Simulation summary

We ran r2SCAN+rVV10 on C$_{15}$H$_{16}$O$_{4}$ [P2$_{1}$] and found that its average C Bader charge is 0.24 e, its average H Bader charge is 0.07 e and its average O Bader charge is -1.17 e. We ran r2SCAN+rVV10 on NbS$_{2}$Br$_{2}$ [P-1] and found that its average Nb Bader charge is 1.75 e, its average S Bader charge is -0.34 e and its average Br Bader charge is -0.54 e. We ran r²SCAN on Zr$_{2}$PtGe$_{2}$ [P4/mbm] and found that its average Zr Bader charge is 1.49 e, its average Pt Bader charge is -1.37 e and its average Ge Bader charge is -0.80 e. When La$_{6}$GeSi$_{2}$Br$_{3}$ [C2/m] is calculated with r2SCAN+rVV10, the average La Bader charge is 1.45 e, the average Ge Bader charge is -1.96 e, the average Si Bader charge is -1.99 e and the average Br Bader charge is -0.92 e. We ran r²SCAN on Nb$_{3}$Ag$_{2}$ [I4/mmm] and found that its average Nb Bader charge is 0.35 e and its average Ag Bader charge is -0.52 e. When LaNi3Cu9 [C2/m] is calculated with r²SCAN, the average La Bader charge is 1.53 e, the average Ni Bader charge is -0.25 e and the average Cu Bader charge is -0.09 e. We ran r²SCAN on full-Heusler Fe$_{2}$VGe and found that its average Fe Bader charge is -0.24 e, its average V Bader charge is 0.93 e and its average Ge Bader charge is -0.44 e. When Sc$_{3}$Pd$_{4}$Zn [R-3m] is calculated with r²SCAN, the average Sc Bader charge is 1.62 e, the average Pd Bader charge is -1.25 e and the average Zn Bader charge is 0.16 e. We ran r²SCAN on La$_{8}$CoNiPt$_{2}$ [P2/m] and found that its average La Bader charge is 1.03 e, its average Co Bader charge is -1.90 e, its average Ni Bader charge is -1.88 e and its average Pt Bader charge is -2.23 e. When NiRuZnAl [Pmmm] is calculated with r²SCAN, the average Ni Bader charge is -0.63 e, the average Ru Bader charge is -1.55 e, the average Zn Bader charge is 0.25 e and the average Al Bader charge is 1.93 e. We ran r²SCAN on Y5ZnSi2 [I4/mcm] and found that its average Y Bader charge is 1.36 e, its average Zn Bader charge is -2.61 e and its average Si Bader charge is -2.10 e. When MgTiIr2 [P4/mmm] is calculated with r²SCAN, the average Mg Bader charge is 1.62 e, the average Ti Bader charge is 1.63 e and the average Ir Bader charge is -1.62 e. When Ba6Y2W3O18 [R-3m] is calculated with r²SCAN, the average Ba Bader charge is 1.61 e, the average Y Bader charge is 2.20 e, the average W Bader charge is 3.12 e and the average O Bader charge is -1.30 e. We ran r2SCAN+rVV10 on Ba3La2UAs6 [C2/m] and found that its average Ba Bader charge is 1.31 e, its average La Bader charge is 1.68 e, its average U Bader charge is 1.75 e and its average As Bader charge is -1.51 e. We ran r²SCAN on Mn$_{17}$S$_{18}$ [R-3m] and found that its average Mn Bader charge is 1.26 e and its average S Bader charge is -1.19 e. We ran r²SCAN on AlTiN2 [P4/mmm] and found that its average Al Bader charge is 2.52 e, its average Ti Bader charge is 1.87 e and its average N Bader charge is -2.19 e. We ran r²SCAN on AgAuZn$_{14}$ [Amm2] and found that its average Ag Bader charge is -0.23 e, its average Au Bader charge is -0.80 e and its average Zn Bader charge is 0.07 e. When Cs$_{2}$AgHgBr$_{5}$ [Cmc2$_{1}$] is calculated with r2SCAN+rVV10, the average Cs Bader charge is 0.84 e, the average Ag Bader charge is 0.46 e, the average Hg Bader charge is 0.77 e and the average Br Bader charge is -0.58 e. When K$_{2}$TlCrBr$_{6}$ [P2$_{1}$/c] is calculated with r2SCAN+U+rVV10, the average K Bader charge is 0.86 e, the average Tl Bader charge is 0.68 e, the average Cr Bader charge is 1.50 e and the average Br Bader charge is -0.65 e. When SrCaMg [P4/nmm] is calculated with r²SCAN, the average Sr Bader charge is 1.18 e, the average Ca Bader charge is 1.00 e and the average Mg Bader charge is -2.18 e. We ran r²SCAN on PrSiAs3 [Pna21] and found that its average Pr Bader charge is 1.70 e, its average Si Bader charge is 1.40 e and its average As Bader charge is -1.03 e. When C$_{11}$H$_{13}$NO$_{3}$ [P-1] is calculated with r2SCAN+rVV10, the average C Bader charge is 0.30 e, the average H Bader charge is 0.13 e, the average O Bader charge is -1.25 e and the average N Bader charge is -1.34 e. When Y$_{10}$Ge$_{3}$Bi$_{3}$ [P-62m] is calculated with r²SCAN, the average Y Bader charge is 1.29 e, the average Ge Bader charge is -2.28 e and the average Bi Bader charge is -2.03 e. We ran r²SCAN on CeW$_{2}$Si$_{2}$C [P4/mmm] and found that its average Ce Bader charge is 1.54 e, its average W Bader charge is 0.67 e, its average Si Bader charge is -0.63 e and its average C Bader charge is -1.62 e.